crystal	symmetry	case	theory	remark	result
gallium phosphide	-	arsenic interstitial, charge -1	PBEsol	from a small supercell, whose images affect the defect strongly	on-site force constant of As (softest direction) 6.4 eV/Å²; on-site force constant of As (intermediate direction) 10.3 eV/Å²; on-site force constant of As (stiffest direction) 16.1 eV/Å²
aluminum nitride	-	zirconium–hydrogen defect pair (Zr_Al–H_i), charge +1, spin 1/2, about Cs symmetry, nucleus: Al with 4 N at 1.88 to 1.90 Å, 3.63 Å from the atom with the most spin	r2SCAN on HSE06 geometries	this charge is never the stable one	net spin on the atom (in its Voronoi cell) 0.005 electrons
amorphous indium gallium oxide with an atomic In:Ga ratio of 1:2	-	O atom (bonded to 1 In and 3 Ga; to 1 In and 2 Ga without the defect; 3.99 Å from the defect) at an O vacancy (charge +2; the missing O was bonded to 1 In and 2 Ga; nearest metals Ga at 2.1 Å, Ga at 2.2 Å, In at 2.9 Å, In at 3.3 Å and Ga at 3.4 Å)	LAK on r2SCAN geometries	such values missed their lab check; a learned potential made the glass; the sign means little, as η is near 1	quadrupole coupling C_Q of ¹⁷O -3.87 MHz
gaseous MnCp(CO)2	-	name: dicarbonyl(cyclopentadienyl)manganese	ωB97M-V//ωB97X-D3(BJ)	not checked against measurements; a ground state's spin is unsure	adiabatic ionization energy 6.55 eV
clean (2 × 1) Si(001) surface	-	band of the Ge-B stretch of BH2 bonded to two Ge (the lower in wavenumber of 2 such; one mode per cell) at the reacting site after the step BH3(g) → BH2* + H* (at the two atoms of one dimer (bare Ge and bare Ge)), 2.4 nm² cell	rev-vdW-DF2	the product may have lower forms	harmonic wavenumber 327 cm-1
amorphous indium zinc oxide with an atomic In:Zn ratio of 5:1	-	O atom (bonded to 2 In and 1 Zn; to 3 In and 1 Zn without the defect; 3.49 Å from the defect) at an O vacancy (charge 0; the missing O was bonded to 3 In and 1 Zn; nearest metals In at 2.1 Å, Zn at 2.1 Å, In at 2.1 Å, In at 2.4 Å and In at 3.8 Å)	HSE06 on r2SCAN geometries	such values missed their lab check; a learned potential made the glass; it may ionize in a larger cell	quadrupole coupling C_Q of ¹⁷O 3.63 MHz
gaseous GeH2(vinyl)	-	name: dihydrido(vinyl)germanium	G0W0@ωB97X-D3(BJ)//ωB97X-D3(BJ)	not checked against measurements	binding energy of occupied level 13 (counted from the highest, with levels of like energy grouped) 24.5 eV
molybdenum phosphide	P-6m2, hexagonal	freestanding 3.02 nm thick membrane with (0001) surface orientation, made, 19 atomic layers, both faces Mo-terminated, with 5.5 H atoms/nm² adsorbed in an ordered layer on the top face, 300 K, current along [11-20]	PBEsol + non-self-consistent spin-orbit coupling on rescaled r2SCAN geometries	not checked against measurements	ballistic conductance per width (Fermi level shifted by -0.2 eV) 20.5 G₀/nm; ballistic conductance per width (Fermi level shifted by -0.1 eV) 21.1 G₀/nm; ballistic conductance per width (Fermi level shifted by +0.1 eV) 20.0 G₀/nm; ballistic conductance per width (Fermi level shifted by +0.2 eV) 19.0 G₀/nm
reactant complex of the gas-phase abstraction Co(tmeda)Cl2 + OH → Co(CH3N(CH2)CH2CH2N(CH3)CH3)Cl2 + H2O	-	triplet; tmeda: tetramethylethylenediamine	ωB97X-D3(BJ)	spin-contaminated	C-H distance (bond that the reaction breaks) 1.09 Å; C-H Mayer bond order (bond that the reaction breaks) 0.94; O-H distance (bond that the reaction forms) 2.41 Å; O-H Mayer bond order (bond that the reaction forms) 0.00
TaN(100) (cubic, clean, distorted)	-	O atom (bonded to H, and to Ta of the surface) of intact adsorbed OH, coverage 0.65 per nm²	PBEsol ΔSCF on r2SCAN+rVV10 geometries	its lab check passed, but had no case like this; the thin slab distorts; the surface is metastable, as it has a lower form; the slab is probably too thin, so it may be 0.4 eV off	core-level O 1s binding energy (from the Fermi level, calibrated to one measured line) 531.39 eV
amorphous GeS2	-	one Xe atom, at one cell's lowest site, centred 2.87 Å from the nearest atom of the undisturbed glass, closest contact Xe to S 3.55 Å, at rest	r2SCAN+rVV10	a learned potential made the glass	harmonic wavenumber of the guest with the glass held still (highest mode) 70 cm-1; harmonic wavenumber of the guest with the glass held still (2nd highest mode) 50 cm-1; harmonic wavenumber of the guest with the glass held still (3rd highest mode) 40 cm-1
β-ZrF4 (100) surface	-	reaction Zr* + 4 F* + N2H4(g) → Zr vacancy + ZrF4(N2H4)(g) at a top Zr atom (originally bonded to 6 F), 1.54 nm² cell	HSE06-D3(BJ)//r2SCAN+rVV10	not checked against measurements	overall reaction energy per atom removed 2.07 eV
polar orthorhombic (Pca21) ZrO2 with Ba on 3.12% of the cation sites and Ta on 6.25% of the cation sites	-	stress-free, one quasi-random Zr29Ta2BaO64 cell, uniform polarization reversal through the tetragonal structure	r2SCAN+rVV10	not checked against measurements	switching barrier 44.3 meV per formula unit; energy of the reversed state relative to the start, with the dopants left in place -6.3 meV per formula unit; spontaneous polarization (half the charge switched along c) 53.7 μC/cm²
HfO2	Pca21	N on O's site next to Si on Hf's site, charge -1, at a 4-fold site of O, C1 symmetry, local vibrational mode: the 3rd highest of 3	RPBE at r2SCAN's lattice	its lab check passed, but had no case like this; the structure may be metastable in r2SCAN; may lie within the host's longitudinal optical band	harmonic wavenumber 774 cm-1
In2O3 glass	-	reaction In-O + NH3 → In-NH2 + H-O of one molecule with one In-O bond, at one 2.1 Å bond picked for a low transition state, with the attacked In bonded to 5 O, and the leaving O to 4 In at angles of 109°, 122° and 123° to the bond	rev-vdW-DF2 on r2SCAN+rVV10 geometries	the same calculation in r2SCAN+rVV10 missed its lab check on reaction energies; a learned potential made the glass; other bonds change too; the search is unsure in glasses with a metal; includes a lasting rearrangement of the glass	reaction energy (from the free gas and the empty glass, negative if favourable) 1.08 eV
amorphous gallium zinc oxide with an atomic Ga:Zn ratio of 5:1	-	H atom (neighbours Ga at 1.71 Å (which has 4 O), Zn at 1.74 Å (3 O); nearest O at 2.61 and 2.64 Å) at an O vacancy holding one H (charge 0; as H on metal; the missing O was bonded to 2 Ga and 1 Zn; nearest metals Ga at 1.8 Å, Zn at 2.0 Å, Ga at 2.2 Å, Ga at 2.6 Å and Ga at 2.8 Å)	r2SCAN	a learned potential made the glass; it may ionize in a larger cell; this form is never the stable one in HSE06	net s spin on the atom (in its PAW sphere) 0.028 electrons
4-layer GaS stack with AbbA BaaB AbbA BaaB stacking	-	sites lettered from the bottom, anions in capitals	rev-vdW-DF2	not checked against measurements	lattice constant (fixed at the lone layer's) 3.600 Å; electrostatic potential step (vacuum above minus below) 0.0 mV; out-of-plane 2D polarization (positive upward) 0.000 pC/m
Ir(111) surface with a (2×2) overlayer of O in fcc hollows at 0.25 ML coverage	-	band of the bend of CH bonded to two C and Pt (mixed with the C-C stretch of CH bonded to two C and Pt; the 3rd highest in wavenumber of 6 such; one mode per cell) at the reacting site after the step Pt(MeCp)Me3 → C9H15Pt* + H* (Pt(MeCp)Me3 dissociates at a C-H bond of the ring's methyl), 1.0 nm² cell	rev-vdW-DF2	such values missed their lab check in r2SCAN+rVV10; the product may have lower forms	harmonic wavenumber 1068 cm-1
an extra Y atom in amorphous SiOCN with 11% H	-	charge +2, mean over cells' lowest sites	r2SCAN	this method missed its lab check; the glass is a bond-switching model	distance from Y to its nearest atom 2.29 Å
4H-silicon carbide	-	molybdenum interstitial, 4H polytype, charge +3, spin 3/2, about C3v symmetry, nucleus: Si with 4 C at 1.87 to 1.88 Å, 3.97 Å from the atom with the most spin, mean of 3 alike	DD-PBE0 on HSE06 geometries	the ground state is unsure; the isotropic part lacks core polarization	isotropic ²⁹Si hyperfine coupling a 4.47 MHz; axial ²⁹Si hyperfine coupling b (A∥ = a + 2b) 0.13 MHz
BN	F-43m	C on B's site next to C on B's site, charge -1, spin 1/2, about C1 symmetry, nucleus: C with 1 C at 1.45 Å and 3 N at 1.47 to 1.49 Å, part of the defect, 1.45 Å from the atom with the most spin	r2SCAN on HSE06 geometries	this charge is never the stable one	net spin on the atom (in its Voronoi cell) 0.005 electrons
amorphous indium zinc oxide with an atomic In:Zn ratio of 1:3	-	O atom (of a hydroxyl; neighbours Zn at 2.00 Å (which has 4 O), Zn at 2.01 Å (4 O), In at 2.24 Å (3 O); H at 1.006 Å; 1.01 Å from the defect) at interstitial H (charge -1; as a hydroxyl; nearest metals Zn at 2.3 Å, Zn at 2.4 Å, Zn at 2.4 Å, In at 2.7 Å and Zn at 2.8 Å)	LAK ΔSCF on r2SCAN geometries	a learned potential made the glass; it may ionize in a larger cell; metals trap two of the electrons, and in HSE06 such forms are almost never as stable as charge +1; includes a lasting rearrangement of the glass; without the cell's charged background, about 0.2 eV higher per unit of positive charge	core-level O 1s binding-energy shift (relative to its element's mean in the defect-free film) 1.23 eV
ordered Ga0.75Al0.25P	P-43m, cubic	copper atom occupying a gallium lattice site, an ordered alloy, in the growth that favours it most, with chemical potentials relative to the elements of -0.08 eV for Cu and -0.84 eV for Ga	r2SCAN with HSE06 band edges	not checked against measurements	formation energy with Fermi level at valence band top (charge 0) 1.64 eV; formation energy with Fermi level at valence band top (charge -2) 3.32 eV
β-Si3N4(0001) with 6.0 OH/nm² and 6.0 NH/nm²	-	band of the antisymmetric C-H stretch of CH3 bonded to N (the lower in wavenumber of 2 such; 9 modes per cell) at the reacting site after the step O-H* + Hf(NMe2)4 → O-Hf(NMe2)3* + HNMe2, 1.5 nm² cell	rev-vdW-DF2	such values missed their lab check in r2SCAN+rVV10; the product may have lower forms	harmonic wavenumber (intensity-weighted mean) 2927 cm-1